rev-vdW-DF2 predicts that the reaction Ru(CH3)Cp(CO)2* → Ru(CH3)(CO)2* + (Cp)* on Ru(0001) precovered with 7.5 NH per nm² (periodic surface cell of 1.59 square nanometres) (remark: the layer has a lower arrangement that the search missed; DFT didn't follow the whole path; an earlier saddle may be higher) has a r(Ru···C) of the scissile bond in the transition structure of 3.27 angstrom, a ν‡ (magnitude of the imaginary frequency, fixed slab) of 137 1/cm, a Bader charge on the adsorbate in the transition state (net) of -1.14 e and a zero-point energy correction to the forward activation energy of -0.13 eV.